Computed values

r2SCAN+rVV10 run on Na₂Ca₃Br₈ (space group C2/m, No. 12), at 300 K finished: κ_L ∥ a (within one 100 nm grain) = 0.41 W/(m K), single-grain lattice thermal conductivity κ_l (b axis, 100 nm grain) = 0.63 W/(m K), c-axis κ_ph within one 100 nm crystallite = 0.72 W/(m K)
r²SCAN run on Lu₂Zr₂O₇ (space group C2/m, No. 12) finished: constant-volume specific heat (Cv, 298 K) = 0.335 J g⁻¹ K⁻¹
r²SCAN run on SrFe₂OS₂ (space group Pmmn, No. 59) finished: enthalpy of formation = -1.5 eV atom⁻¹
r²SCAN run on CsRb₃Mg₂Pb₂ (space group Pm, No. 6), at 300 K finished: κ_L ∥ a (within one 100 nm grain) = 0.34 W/(m K), single-grain lattice thermal conductivity κ_l (b axis, 100 nm grain) = 0.58 W/(m K), c-axis κ_ph within one 100 nm crystallite = 0.36 W/(m K)
r²SCAN run on TbPd₂Ge₂ (space group I4/mmm, No. 139) finished: vibrational Helmholtz free energy at 50 K = 24 meV/atom, vibrational Helmholtz free energy at 100 K = 18 meV/atom, vibrational Helmholtz free energy at 200 K = -6 meV/atom, vibrational Helmholtz free energy at 298 K = -42 meV/atom, vibrational Helmholtz free energy at 600 K = -195 meV/atom, vibrational Helmholtz free energy at 1000 K = -458 meV/atom
r²SCAN run on SrSnV₂O₈ (space group C2/c, No. 15) finished: maximum polar LO phonon wavenumber = 1000 cm⁻¹
HSE06+SOC run on Ag5SbS4 (space group Cmc21) finished: undoped electrical conductivity over relaxation time at 900 K = 0.00047 ×10¹⁸ per Ω m s
r2SCAN+rVV10 run on CsMnP (space group P4/nmm) finished: magnetic moment per atom = 0.0 Bohr magnetons per atom
r²SCAN run on lithium tetraborate (Li₂B₄O₇) (space group I4₁cd, No. 110) finished: ε_inf = 2.51, ε_ion = 3.65, n = 1.58, Δn = 0.053, below-gap reflectance = 0.051, electronic dipole polarizability = 9.34 Å³ per formula unit [measured: refractive index 1.56 (diomignite, at 589 nm, along c, synthetic), size of the birefringence 0.055 (at 1014 nm)]
r2SCAN+rVV10 run on Au2SnS3 (space group Cmc21) finished: enthalpy of formation = -0.2 eV atom⁻¹
r²SCAN run on YCuZnP₂ (space group P3m1, No. 156) finished: vibrational Helmholtz free energy at 50 K = 36 meV/atom, vibrational Helmholtz free energy at 100 K = 32 meV/atom, vibrational Helmholtz free energy at 200 K = 15 meV/atom, vibrational Helmholtz free energy at 298 K = -12 meV/atom, vibrational Helmholtz free energy at 600 K = -137 meV/atom, vibrational Helmholtz free energy at 1000 K = -362 meV/atom
r²SCAN run on LiSrP (space group P6₃/mmc, No. 194) finished: shortest Li–P bond length = 2.52 Å, shortest Li–Sr bond length = 3.23 Å
r2SCAN+U run on MgNiFe₄O₈ (space group C2/m, No. 12), at 300 K finished: κ_L,a = 25 W/(m K), lattice thermal conductivity along [010] = 26 W/(m K), lattice thermal conductivity κ_l in the c direction = 24 W/(m K)
r²SCAN run on Heusler Fe₂MnSi finished: highest lattice vibrational frequency = 386 cm⁻¹, first moment of the normalized phonon density of states = 268 cm⁻¹, Debye temperature from the mean lattice vibrational frequency = 515 K, largest frequency gap in the phonon band structure = 0 cm⁻¹, vibrational zero-point energy = 49.9 meV/atom, constant-volume specific heat (Cv, 298 K) = 0.443 J g⁻¹ K⁻¹
r²SCAN run on ordered Mg₀.₅Cd₀.₅Se (space group R3m, No. 160) (remark: signs depend on the cell's orientation) finished: d33 (SHG) = -13.4 pm/V, d22 (SHG) = 11.6 pm/V, d31 (SHG) = 6.07 pm/V
r²SCAN run on rubidium arsenate (Rb₃AsO₄) (space group Pnma, No. 62) finished: vibrational Helmholtz free energy at 50 K = 49 meV/atom, vibrational Helmholtz free energy at 100 K = 44 meV/atom, vibrational Helmholtz free energy at 200 K = 24 meV/atom, vibrational Helmholtz free energy at 298 K = -6 meV/atom, vibrational Helmholtz free energy at 600 K = -134 meV/atom, vibrational Helmholtz free energy at 1000 K = -361 meV/atom